interstitial H2O (molecular or as 2 OH) in low-density amorphous InGaZnO4 (ρ = 5.24 g/cm³), Fermi level at the conduction band minimum, against water vapour / DD-PBE0 (remark: a learned potential made the glass; not checked against measurements, and a related check on crystals missed; without dispersion) / standard deviation over sites beside voids of the formation energy (charge 0, as two hydroxyls) 0.21 eV / standard deviation over sites beside voids of the formation energy (charge 0, as a whole molecule) 0.23 eV